{"formula": "a-Si0.5Y0.5O1.27N0.32 deposited on GaN", "xc": "r²SCAN with hybrid band edges", "remark": "a learned potential made the glass; this method failed a lab check: barrier for electrons", "conduction band offset E_c(Si0.5Y0.5O1.27N0.32) − E_c(GaN) [eV]": 2.202}
{"formula": "IrO2(110)/BaZnOS(010)", "xc": "r²SCAN+rVV10 with HSE06 band edges", "remark": "this method failed a lab check: a barrier's change between two metals on one substrate", "φ_Bn [eV]": 1.88, "φ_Bp [eV]": 1.50}